| compound | symmetry | system | method | remark | result |
|---|---|---|---|---|---|
| CaSi2 | #225 | - | DFT-PBE | doubtful | mean Fermi speed 5.608 10⁵ m/s |
| Mn2FeCo | Pmmm | - | DFT (LDA) | - | mean Fermi speed 2.207 10⁵ m/s; near-EF spin polarization 24.93 %; G_Hill 97.02 GPa; Young's modulus (Voigt–Reuss–Hill average) 258.3 GPa; highest spin magnetic moment among all atomic sites 2.170 μ_B |
| PdTe2 | #164 | under 1.5 GPa pressure | DFT-PBE | doubtful | mean Fermi speed 6.103 10⁵ m/s |
| LiCu2 | #139 | - | DFT (r2SCAN) | doubtful | mean Fermi speed 8.482 10⁵ m/s |
| HoB2 | #191 | ε_biax = +2% in the (0001) plane | DFT (LDA) | - | mean Fermi speed 0.668 10⁵ m/s; highest spin magnetic moment among all atomic sites 4.032 μ_B |
| 1T-NbTe2 | #164 | - | vdW-DF-cx | doubtful | mean Fermi speed 4.554 10⁵ m/s |
| Cu2NCl | #5 | - | PBE+D3 | - | mean Fermi speed 2.187 10⁵ m/s |
| Mo3Pt | #221 | - | DFT-PBE | doubtful | mean Fermi speed 5.895 10⁵ m/s |